Calculated properties

Experimentally, BaZrO3 (Pm-3m) has a formation enthalpy of -1779.5 kJ/mol (298 K). BaZrO3 [Imma] was studied in r2SCAN+rVV10, where its formation energy equals -3.67 eV/atom.

HgIn2Se2 [R-3m] was studied in r2SCAN+rVV10, where its formation energy equals -0.43 eV/atom.

Within DFT-r2SCAN, HoRh2Si2 [I4/mmm] is found to have a formation energy of -1.19 eV/atom.

MgTaO2N [Cc] was studied in r2SCAN+rVV10, where its formation energy equals -2.47 eV/atom.

Zr3Mo2Si3B [P63/mcm] was studied in DFT-r2SCAN, where its formation energy equals -0.76 eV/atom.

InHfS2 [R-3m] was studied in DFT-PBEsol, where its formation energy equals -1.14 eV/atom.

Within r2SCAN+rVV10, Pb2(NO3)F3 [Cm] is found to have a formation energy of -1.60 eV/atom.

AcTeS [I4/mmm] was studied in DFT-r2SCAN, where its formation energy equals -1.91 eV/atom.

Within DFT-r2SCAN, Ca2CoGa4Ge2 [I4/mmm] is found to have a formation energy of -0.45 eV/atom.

LaTiTaO6 [P321] was studied in DFT-r2SCAN, where its formation energy equals -3.40 eV/atom.

KCoO2 [R-3m] was studied in r2SCAN+U, where its formation energy equals -1.36 eV/atom.

CuScCl4 [Pc] was studied in r2SCAN+D4, where its formation energy equals -1.82 eV/atom.

Mg5Hg3Ga2 [P4/mmm] was studied in DFT-r2SCAN, where its formation energy equals -0.18 eV/atom.

MgCu4P2 [P42/mnm] was studied in DFT-r2SCAN, where its formation energy equals -0.26 eV/atom.

Cu3S2 [Pn-3m] was studied in DFT-r2SCAN, where its formation energy equals -0.19 eV/atom.

CsPbHgF3 [P4mm] was studied in DFT-r2SCAN, where its formation energy equals -2.22 eV/atom.